Computed values

ZrV2S2Se4 in C2/m by PBEsol+DMFT => largest local d moment surviving at long times in the paramagnet 0.756 μ_B, largest instantaneous d-electron local moment 1.923 μ_B, m*/m_band 1.649
InAl3B2P6 in P3m1 by PBEsol => heat of formation -0.18 eV per atom